formula; symmetry; theory; calculated difference between the minimum direct gap and the fundamental band gap of the freestanding monolayer [eV]; IP of the freestanding monolayer [eV]; work function difference ΔΦ between the two faces of a free-standing layer [eV]; calculated bulk-to-monolayer band-gap widening [eV]; total magnetic moment per area of an isolated single layer [μB per nm²]
AcCl2F; No. 194; optB86b-vdW; 0.11; 8.29; 0.00; 0.53; 0